Formula; Space group; Case; Method; Remark; Formation energy [eV]
AsGa2In2P3; R3m; neutral V_{P} (site 3 of 6), 48-atom supercell, referenced to the pure elements; r²SCAN; -; 3.08
MoS3SeW; Cm; neutral V_{Mo}, 36-atom supercell, referenced to the pure elements; SevenNet-0 (machine-learned potential); doubtful: it includes the strain energy of another functional's geometry; 3.85
PdPtRhSn; Pmmm; neutral Pd_{Pt}, 32-atom supercell, referenced to the pure elements; HSE; doubtful: it includes the strain energy of another functional's geometry; -0.01
Cd2PbTe3; Pmn21; neutral Cd_{Te} (next to 1 Cd and 3 Pb), 24-atom supercell, referenced to the pure elements; HSE; doubtful: it includes the strain energy of another functional's geometry; 1.89
EuAl2Ge2; P-3m1; neutral Al-on-Eu antisite, 30-atom cell, from the pure elements; MACE-MPA-0 (machine-learned potential); -; 2.79
Ta5NbRu6; C2/m; neutral Ta vacancy (site 1 of 3), 24-atom cell, from the pure elements; SevenNet-l3i5 (machine-learned potential); -; 1.95
MgPb2SnTe4; P2/m; neutral V_{Pb} (site 2 of 2), 32-atom supercell, referenced to the pure elements; GGA-PBEsol; doubtful; 1.12
Ag6Ga5Zn; C2/m; neutral Ag_{Ga} (next to 6 Ag and 6 Ga), 36-atom supercell, referenced to the pure elements; r²SCAN; -; -0.05